[r2SCAN] WZr2C2P [R3m, no. 160]: magnetic moment = 0.00 μB per atom